We ran DFT (r2SCAN) on As on Si's site next to S on C's site in 4H-SiC (space group P63mc) (4H polytype, charge +1, on the Si site with 4 C at 1.89 to 1.90 Å and the C site with 4 Si at 1.88 to 1.90 Å, atom: S with 3 Si at 2.14 Å and 1 As at 2.67 Å, part of the defect) and found that its ground-state q<sub>Bader</sub>(S) is -1.50 e. When Pt diffusing by the vacancy mechanism in tungsten hemicarbide (space group #162) (on W's site, paired with a vacancy of W) is calculated with DFT (r2SCAN), the QTAIM (Bader) net atomic charge of Pt at the saddle point is -0.46 e, the m_Pt at the TS is 0 μB, the defect relaxation volume in the saddle-point configuration is 1.2 Å3 and the minimum Pt-C distance at the transition state is 2.02 angstrom.